Calculated properties

With HSE06 ΔSCF on r2SCAN geometries, we obtain for the O atom (of those within 4 Å) whose 1s level changes most at an O vacancy holding one H (charge +1) in amorphous phase of In-Ga-Zn-O with 1:2:1 cation stoichiometry (remark: not checked against measurements; a learned potential made the glass; some sites include a lasting rearrangement of the glass) an O 1s XPS BE shift variability between sites (1 SD, n = 24) of 0.48 eV.
Calculations on the O atom (of those within 4 Å) whose 1s level changes most at an O vacancy holding one H (charge +1) in non-crystalline Ga-Zn oxide of metal composition Ga:Zn = 2:1 with HSE06 ΔSCF on r2SCAN geometries (remark: not checked against measurements; a learned potential made the glass; some sites include a lasting rearrangement of the glass) yield an O 1s XPS BE shift variability between sites (1 SD, n = 25) of 0.59 eV.
Calculations on a hydroxyl's O at interstitial H (charge +1) in amorphous phase of In-Ga-Zn-O with 4:1:1 cation stoichiometry with LAK ΔSCF on r2SCAN geometries (remark: a learned potential made the glass; some sites aren't minima in HSE06; some sites include a lasting rearrangement of the glass) yield an O 1s XPS BE shift variability between sites (1 SD, n = 30) of 0.42 eV.